monoclinic WReS4 (space group Cm, No. 8), +3% isotropic strain within the (100) plane | r2SCAN+D3(BJ) (remark: doubtful: the average over energy may be far from the value at the Fermi level itself, and can even change the other way) | density of electronic states g(E) within roughly 0.2 eV on either side of the Fermi level 0.421 states/eV per atom